DFT results

| formula | symmetry | theory | result |
|---|---|---|---|
| ordered Zr0.75Ti0.25Se2 | Cm, No. 8 | GGA-PBEsol | G_H 30.94 GPa; VRH-averaged elastic modulus E 80.66 GPa; maximum zone-centre phonon frequency ω_max of the modelled cell 261.3 cm-1; Poisson's ratio (Hill) 0.303; polycrystalline P-wave velocity 4.261 km/s; v_t (polycrystal) 2.264 km/s |
| In2Al2N3As | Cm, No. 8 | DFT-LDA | volume 15 Å³/atom |